Simulation summary

fluorinated (0001)-oriented α-phase Al2O3 with 15.3 bridging F nm⁻², loaded with 1.5 HF nm⁻² (1.37 nm² supercell) was studied in r²SCAN+rVV10 (remark: a rebuilt layer, which a real surface needn't reach; from a provisional projection), where its mean F-Al ICOHP (added F bonded to 3 Al, with at least one of those over 0.6 Å above it) equals -3.86 eV and its mean F-Al bond order ICOBI (added F bonded to 3 Al, with at least one of those over 0.6 Å above it) equals 0.27.